Pr2O2Te (I4/mmm): calculated and measured properties

### Lattice constant c
| source | value | notes |
|---|---|---|
| GGA-PBEsol | 12.64 Å | calculated |
| experiment | 12.83 Å | - |